Simulation summary

Formula & Symmetry & Case & Method & Remark & Result \\
\hline
Ir interstitial in a-SrTiO$_{3}$ & - & charge +2 e, most stable site in each amorphous cell, cell-averaged & r²SCAN & a learned potential made the glass & net Bader charge of Ir 0.86 e; total magnetization 1 μ_B \\
Mo & Im-3m & Ir migration by the vacancy mechanism, on Mo's site, paired with a vacancy of Mo & r²SCAN & - & QTAIM charge of Ir in the ground-state configuration -1.34 e; local magnetic moment on Ir in the most stable configuration 0 μ_B; ground-state relaxation volume -7.8 Å^3; nearest iridium-molybdenum separation in the lowest-energy state 2.72 Å \\
bare Ir(111) & - & surface Ir atom (bonded to 9 Ir, and to I of the adsorbate; level with the adsorbate-free surface's top heavy atom; one of 5 alike) beside intact adsorbed TiI4, coverage 0.98 per nm² & r2SCAN on r2SCAN+rVV10 geometries & partly dissociated, with a bond stretched by over 18%; at best metastable, as a reacted form is lower & Bader effective charge of iridium in the ground state -0.06 e; Q$_{Bader}$ of Ir (final state, incl. core-hole charge) -0.21 e; max–min spread in initial-state Ir 4f7/2 chemical shifts among like atoms 0.11 eV \\